First-principles data

Pca2_1 ZrO₂ (101) slab in vacuum (6 cation layers), polar axis c, 1×2 cell, with 1 × (O²⁻ added on the positive face and O²⁻ taken off on the negative face) per 74 Å² cell / one-shot HSE06 on r2SCAN+rVV10 orbitals and geometries (remark: not checked against measurements; the k-mesh can miss a band edge) / electron affinity (EA) based on the bulk conduction band edge, on the face with positive polarisation charge: 2.00 eV / electron affinity of the P− face measured from the bulk EC: 1.71 eV
a free-standing (101) film of 8 cation layers cut from polar orthorhombic (Pca21) HfO2, polar axis c, with 2 × (O replaced by 2 F) on each face per 36 Å² cell / r2SCAN+rVV10 (remark: not checked against measurements; it may have no barrier to the lower form; only metastable; the k-mesh can miss a band edge) / electron affinity (EA) based on the bulk conduction band edge, on the face with positive polarisation charge: 3.47 eV / electron affinity of the P− face measured from the bulk EC: 5.10 eV
a free-standing (110) film of 8 cation layers cut from monoclinic (P21/c) Hf0.5Zr0.5O2, Hf and Zr in alternate planes, with 1 H2O taken up on each face per 38 Å² cell / r2SCAN+rVV10 (remark: not checked against measurements; sensitive to the arrangement of H; the k-mesh can miss a band edge) / depth of the bulk conduction band minimum below the higher of the two surface vacuum levels: 2.62 eV / electron affinity from the bulk CBM at the surface with the lower vacuum level: 2.52 eV